First-principles data

Task: estimate the the study of a defect in DD-RSH-CAM (on r²SCAN+rVV10's structures) result for a H_i center in CsSnI3 (cesium tin iodide) (space group Cmcm).
Answer: EC − ED (DD-RSH-CAM) 1.35 eV, EA − E_VBM of the defect (DD-RSH-CAM) 1.20 eV and min(ET − EV, EC − ET) for the deepest defect level in DD-RSH-CAM 1.20 eV

Task: estimate the the study of a defect in DD-RSH-CAM (on r²SCAN's structures) result for a F_O center in Li2Al2Si3O10 (space group P-1).
Answer: EC − ED (DD-RSH-CAM) 1.49 eV and EA − E_VBM of the defect (DD-RSH-CAM) 8.22 eV

Q: What does the study of a defect in DD-RSH-CAM (on r²SCAN+rVV10's structures) give for a v_Cl center in CdBrCl (space group Pna21)?
A: The EC − ED (DD-RSH-CAM) is 0.56 eV, the EA − E_VBM of the defect (DD-RSH-CAM) is 3.93 eV and the min(ET − EV, EC − ET) for the deepest defect level in DD-RSH-CAM is 0.56 eV.

Task: estimate the the study of a defect in DD-RSH-CAM (on r²SCAN+rVV10's structures) result for interstitial H in GeI2 (space group R-3m).
Answer: EC − ED (DD-RSH-CAM) 1.59 eV, EA − E_VBM of the defect (DD-RSH-CAM) 1.27 eV and min(ET − EV, EC − ET) for the deepest defect level in DD-RSH-CAM 1.27 eV